Calculated properties

Crystal; System; Theory; Remark; Result
β-Si₃N₄(0001) surface with 6.0 OH and 6.0 NH groups per nm²; etch step (*N)2(*NH)SiF + HF(g) + NH3(g) → (*N)2SiF2···*NH2 + NH3(g) (HF adding across the Si-N back bond (to *NH), with NH3 as the proton's relay), in-plane supercell area: 1.50 nm2; ωB97M-V//r²SCAN+rVV10; "r2SCAN+rVV10 missed its lab check on barriers; a lower path may exist; the surface is metastable, as it has a lower form"; "Ea from the adsorbed state 1.72 eV; relative energy of the transition state, with the separated reactants as zero 0.40 eV; reverse barrier height referenced to the adsorbed products 0.84 eV; effective activation energy Ea,eff (largest uphill climb from any state to a later one, desorption included) 1.72 eV"
Ge(001)-(2×1) with no spectator adsorbates around the reaction site; "reaction CH2* → CH* + H* (decomposition of an adsorbed fragment; the group's H moves to a surface Ge atom that is two bonds from its site) bridging the two atoms of one dimer (Ge and Ge), 2.56 nm² simulation cell"; rev-vdW-DF2//r²SCAN+rVV10; "r2SCAN+rVV10 missed its lab check on barriers; other bonds change too; the surface rearranged as it relaxed"; "activation energy from the start of the reaction path 2.43 eV; activation energy of the reverse reaction 0.83 eV"
hydroxylated α-cristobalite SiO₂(101) (single silanols, 4.9 OH/nm²); reaction O-H* + BH3 → O-BH2* + H2 (first ligand exchange), computational cell spanning 1.63 nm^2; RPBE//r²SCAN+rVV10; r2SCAN+rVV10 missed its lab check on barriers; "activation energy Ea measured from the adsorbed state 0.99 eV; energy of the activated complex with the isolated reactants taken as zero 0.49 eV; reverse activation barrier Ea,r with respect to the adsorbed products 1.57 eV"
Si(111) with one H bonded to every outermost Si atom; etch step Cl2(g) → Cl (on a further Si) + Cl (on its neighbour Si), with the surface's Si-Si and Si-Si parted, and Si-H formed (the first reaction of Cl2 near the Si-Si back bond of (*Si)3SiH), in-plane supercell area: 1.15 nm2; HSE06-D3(BJ)//r²SCAN+rVV10; "r2SCAN+rVV10 missed its lab check on barriers; another bond may react more easily; its electronic state is in doubt"; "Ea from the adsorbed state 0.84 eV; relative energy of the transition state, with the separated reactants as zero 0.60 eV; activation energy of the reverse reaction 1.61 eV; largest cumulative energy rise between any state and a later one on the reaction pathway 0.84 eV"
non-crystalline TiO₂; reaction Ti-O + H2S → Ti-SH + H-O of one molecule with one Ti-O bond, local geometry of one site picked for low-energy transition and final states: 2.08 Å bond from the attacked Ti (5 O ligands) to the leaving O (bound to 2 Ti, 143° apart); rev-vdW-DF2 on r²SCAN+rVV10 geometries; "barely checked against measurements; a learned potential made the glass; other bonds change too; probably about 0.2 eV too low, to judge by coupled cluster on molecules; the search is unsure in glasses with a metal; includes the molecule's move from another atom, where it may react more easily; the attacked bond doesn't fully break"; E_act with respect to the molecule's most favorable state next to the bond 0.40 eV
Si₀.₅Ge₀.₅(100)-(2×1):H (one H per dimer atom); etch step (*Ge)2(*GeH)SiH + HCl(g) → (*Ge)(*GeH)SiHCl + *GeH (HCl breaking the Si-Ge back bond), at the Si atom initially bonded to one H (1.49 Å) and three Ge (2.38, 2.39, 2.45 Å), 2.38 Å bond cleaved, 1.22 nm² surface cell; RPBE//r²SCAN+rVV10; "r2SCAN+rVV10 missed its lab check on barriers; a lower path may exist; one random arrangement of the alloy"; "Ea (from the adsorbed state) 1.59 eV; transition-state energy minus the sum of the isolated reactant energies 1.73 eV; reverse barrier height 1.31 eV; overall forward barrier (maximum energy rise between any two states in reaction order) 1.73 eV"